First-principles data

Task: estimate the r2SCAN result for Sn3CuCo (space group P63mc, no. 186).
Answer: E_form 0.05 eV atom⁻¹

Q: What does r²SCAN+SOC give for Sc3Cu2Hg (space group P4/mmm)?
A: The E_form is -0.39 eV atom⁻¹.

Q: What does LAK give for Ti2Al2BaO8 (space group P-3, no. 147)?
A: The hole effective mass (harmonic mean over directions) is 3.872 m_0.

Task: estimate the PBEsol result for Al2Ir3Mn (space group P-3m1, no. 164).
Answer: lowest zone-center optical phonon frequency (negative if imaginary) 132.5 1/cm

Q: What does PBEsol give for AlTaK2O6 (space group P4/mmm, no. 123) (ordering with P4/mmm symmetry, 33% of pairs unlike)?
A: The volume is 12.0 A^3/atom.

Q: What does r2SCAN give for ZnSiO3 ilmenite (ε_[0001] = +2.4%, uniaxial) (remark: doubtful)?
A: The hole effective mass (harmonic mean over directions) is 2.594 m_0.

Task: estimate the LDA result for CdNaRbTe2 (space group P2/m, no. 10) (remark: doubtful: it includes the strain energy of another functional's geometry).
Answer: energy relative to the ordered I-4m2 structure -7.648 meV per atom

Q: What does r²SCAN+rVV10 give for SnWHfS6 (space group R-3, no. 148)?
A: The calculated electronic band gap is 0.00 eV.

Q: What does MGGAC give for CrCsTe2 (space group R3m, no. 160) (at 0.5 GPa)?
A: The maximum atom-resolved spin moment is 3.292 Bohr magnetons.

Task: estimate the r2SCAN result for Mg2Fe2Ge2N (space group C2/m) (+1.5% biaxial strain in the (010) plane).
Answer: largest N–ligand distance in the first coordination shell 1.727 Å and lattice strain Δd/d_0 of the (010) planes -2.146 %

Task: estimate the mBEEF result for W2Ti2C3 (space group R3m, no. 160) (remark: doubtful: it includes the strain energy of another functional's geometry).
Answer: E_form -0.36 eV atom⁻¹

Task: estimate the rVV10 result for C4H6N6O3 (space group C2/c, no. 15) (under biaxial strain of +2.4% in the (001) plane) (remark: doubtful).
Answer: hole effective mass (harmonic mean over directions) 6.344 m_0

Task: estimate the HSE06 result for BiInCs2I6 (space group R3, no. 146) (shear strain of +0.75% between the [1-100] and [0001] directions).
Answer: calculated minimum vertical band gap 0.786 eV and hole effective mass (harmonic mean over directions) 0.075 m_0

Task: estimate the PBEsol result for Pb2CaS3 (space group P-3m1, no. 164).
Answer: elastic-constant Debye temperature T_D 266.2 K

Task: estimate the SevenNet-l3i5 (machine-learned potential) result for W2Ta (space group Cmmm, no. 65).
Answer: E_form -0.13 eV atom⁻¹

Q: What does MACE-MPA-0 (machine-learned potential) give for Al4MgLa (space group F-43m, no. 216)?
A: The lowest zone-center optical phonon frequency (negative if imaginary) is 103.6 1/cm.

Q: What does PBEsol give for W3VSe7Te (space group P3m1, no. 156)?
A: The net magnetic moment μ is 0.07 μB/atom.

Q: What does TASK give for 3R-InSe ((10-10) biaxial strain, ε_∥ = +2.4%, ε_⊥ = 0)?
A: The calculated electronic band gap is 1.57 eV.
In the lab, unstrained InSe (rhombohedral, R3m) shows a band gap of 1.32 eV (indirect).

Q: What does HSE06 give for CaSrBa2S4 (space group Imma, no. 74)?
A: The volume is 29.0 A^3/atom.

Task: estimate the r2SCAN result for CdOsH6 (space group R-3).
Answer: E_form 0.56 eV atom⁻¹

Task: estimate the optB88-vdW result for ZnIr2Fe (space group P4/mmm, no. 123).
Answer: net magnetic moment μ 0.00 μB/atom

Q: What does PBEsol give for TiAl3-type InPd3 (space group I4/mmm, no. 139) (shear strain of +2.4% between the [100] and [001] directions)?
A: The electronic density of states near the Fermi level (within about 0.2 eV) is 0.441 states/eV per atom, the mean carrier speed at the Fermi energy is 5.904 10⁵ m/s, the ΔE vs. the undeformed cell is 2.530 meV per atom and the shearing stress (τ) is 2.130 GPa.

Q: What does PBEsol give for Au2NiPd3 (space group P4/mmm, no. 123) (ferromagnetic (110) planes stacked antiferromagnetically)?
A: The theoretical density is 14.56 g/cm^3 and the nearest-neighbor distance averaged over all atoms is 2.672 Å.

Q: What does MACE-MPA-0 (machine-learned potential) give for Al6CoNiPt2 (space group P3m1, no. 156)?
A: The volume is 15.1 A^3/atom.